Simulation summary

formula	symmetry	system	theory	ionization potential (IP) [eV]
(0 0 1) anti-PbCl2-type cesium selenide surface	-	thickness t = 16.0 Å	PBEsol	2.90
GeBiSbTe₄	P2₁/m	two-dimensional structure, 1L nanosheet	HSE06@PBE	5.17
(101̄1) ordered Ge₀.₇₅Si₀.₂₅ surface	R3̄m	H-capped slab of thickness 10.3 Å	PBEsol	4.53
(1 0 0) In₂AlAs₃ surface	Imm2	thickness t = 6.3 Å	LDA	5.15